Computed values

Task: estimate the HSE result for a random substitutional alloy of Cu$_2$Cd$_{0.2}$Zn$_{0.8}$GeTe$_4$ (I$\bar{4}$2m).
Answer: theoretical energy band gap 0.4 eV

Task: estimate the r2SCAN+rVV10 result for CeP$_2$O$_6$F$_2$ (P$\bar{3}$m1).
Answer: theoretical energy band gap 1.6 eV